[r2SCAN+rVV10] isolated GeO2(100) slab of 6 cation planes built from the α-PbO2-like Pbcn phase, indexed with a = 4.3 Å, b = 5.3 Å, c = 4.8 Å, coverage of 1 HF per 25 Å² on each surface (remark: not checked against measurements): mean effective coordination number CN_eff for cation plane 1 from the top surface and its counterpart from the bottom surface = 5.2, mean effective coordination number CN_eff for cation plane 2 from the top surface and its counterpart from the bottom surface = 5.9, mean effective coordination number CN_eff for cation plane 3 from the top surface and its counterpart from the bottom surface = 6.0
[r2SCAN+rVV10] 6-cation-layer free-standing (0001) slab of hexagonal wurtzite ZnO (P63mc), 2×2 slab model with a 36 Å² cross section, Cl⁻/H⁺ added to the positive/negative side, 1 per side (remark: not checked against measurements): eff. coordination no., cation layer 1 from the positive-polarization side = 3.5, eff. coordination no., cation layer 2 from the positive-polarization side = 3.8, eff. coordination no., cation layer 3 from the positive-polarization side = 3.8, eff. coordination no., cation layer 4 from the positive-polarization side = 3.8, eff. coordination no., cation layer 5 from the positive-polarization side = 3.8, eff. coordination no., cation layer 6 from the positive-polarization side = 3.7
[r2SCAN+rVV10] 6-cation-layer rutile (P42/mnm) TiO2(100) slab in vacuum, 2×2 cell (54 Å²), 1 O on each side, each exchanged for 2 Cl (remark: not checked against measurements): mean effective coordination number CN_eff for cation plane 1 from the top surface and its counterpart from the bottom surface = 4.6, mean effective coordination number CN_eff for cation plane 2 from the top surface and its counterpart from the bottom surface = 5.65, mean effective coordination number CN_eff for cation plane 3 from the top surface and its counterpart from the bottom surface = 5.75